Pt4GeSi3 (R3m) / TPSS / N(E) within ~0.2 eV of EF 0.220 states/eV per atom
MoCrSi2 (No. 4) / r2SCAN meta-GGA / N(E) within ~0.2 eV of EF 0.512 states/eV per atom / near-EF spin polarization 24.66 %